Calculated properties

Calculations on ordered Mg0.5Zn0.5Te in Pmc2_1 with GGA-PBEsol yield a ΔEf of -0.6 eV/atom.
Calculations on Au5Al in Cmmm with MACE-MPA-0 (machine-learned potential) yield a ΔEf of -0.1 eV/atom.
Calculations on Ge3Si7 in R3m with LDA yield a ΔEf of 0.0 eV/atom.
With GGA-PBEsol, we obtain for AuNNiSr2 in P4/mmm a ΔEf of -0.6 eV/atom.
With rev-vdW-DF2, we obtain for Zr4C3N in Pm-3m a ΔEf of -1.3 eV/atom.
Calculations on Be3Mg3S5Te in P3m1 with r²SCAN yield a ΔEf of -1.2 eV/atom.
Calculations on Ga2NP in P3m1 with BEEF-vdW yield a ΔEf of -0.2 eV/atom.
Calculations on TiCoSb in P4/nmm with GGA-PBEsol yield a ΔEf of -0.5 eV/atom.
With optPBE-vdW, we obtain for AlC4Hf2Ti in Pmmm a ΔEf of -0.6 eV/atom.
With HSE, we obtain for Au2BaGa2Sn4Sr in Amm2 a ΔEf of -0.5 eV/atom.
Calculations on GaLa3O in P4/mmm with MACE-MPA-0 (machine-learned potential) (remark: doubtful: it relaxed to a cell whose proportions differ from the given one's by over 8%) yield a ΔEf of -1.4 eV/atom.
With vdW-DF3-opt1, we obtain for MgHgPb2P4 in I-4 a ΔEf of 0.1 eV/atom.